DFT results

Cu2SiS3 in Cmc21 / r²SCAN / volume per atom: 17.4 Å³ per atom
Al2CO in R-3m, +1.5% biaxial strain in the (10-10) plane / r²SCAN / ΔE vs. the undeformed cell: 5.890 meV/atom / mean biaxial stress (tension positive): 6.403 GPa
rhombohedral ZrAl2N2 in R-3m / rVV10 / elastic stiffness coefficient c33: 277.1 GPa / elastic stiffness coefficient c44: 71.55 GPa / VRH Poisson's ratio: 0.231
monoclinic Sc2SeTe in C2/m / PBEsol / density of states within about 0.4 eV of the Fermi energy: 0.572 states/eV per atom